Calculated properties

r2SCAN+rVV10 predicts that a free-standing (011) film of 8 cation layers cut from polar orthorhombic (Pca21) Hf0.5Zr0.5O2 (polar axis c, Hf and Zr in alternate planes, with 1 × (F⁻ added on the positive face and O replaced by F on the negative face) per 37 Å² cell) (remark: not checked against measurements) has a mean M–(μ_2-F) bond distance on the face with negative bound charge of 2.20 Å, an average Bader charge of 2-fold cation-coordinated fluorine at the negatively polarized surface of -0.79 e, a mean M–(μ_2-O) bond distance on the face with negative bound charge of 2.03 Å, an average Bader charge of 2-fold cation-coordinated oxygen at the negatively polarized surface of -1.28 e, a mean M–(μ_3-O) bond distance on the face with negative bound charge of 2.11 Å and an average Bader charge of 3-fold cation-coordinated oxygen at the negatively polarized surface of -1.31 e.

r2SCAN+rVV10 predicts that a polar o-phase (Pca21) HfO2 (001) film with 6 layers of metal ions and vacuum on both sides (polar axis [001], substitutions of 2 F for one O, 2 per side per 26 Å², surfaces named by the polarization before relaxation) (remark: not checked against measurements; the film left that phase as it relaxed, and what it became depends on the search) has a mean M–(μ_2-F) bond distance on the face with negative bound charge of 2.10 Å, an average Bader charge of 2-fold cation-coordinated fluorine at the negatively polarized surface of -0.74 e, a mean M–(μ_3-O) bond distance on the face with negative bound charge of 2.06 Å and an average Bader charge of 3-fold cation-coordinated oxygen at the negatively polarized surface of -1.28 e.

r2SCAN+rVV10 gives a polar o-phase (Pca21) ZrO2 (111) film with 4 layers of metal ions and vacuum on both sides (c-axis polarization, per 46 Å² cell: 1 extra F⁻ on the positive side, 1 F in place of O on the negative side) (remark: not checked against measurements) a mean M–(μ_2-F) bond distance on the face with negative bound charge of 2.19 Å, an average Bader charge of 2-fold cation-coordinated fluorine at the negatively polarized surface of -0.79 e, a mean M–(μ_2-O) bond distance on the face with negative bound charge of 2.00 Å, an average Bader charge of 2-fold cation-coordinated oxygen at the negatively polarized surface of -1.27 e, a mean M–(μ_3-O) bond distance on the face with negative bound charge of 2.16 Å and an average Bader charge of 3-fold cation-coordinated oxygen at the negatively polarized surface of -1.33 e.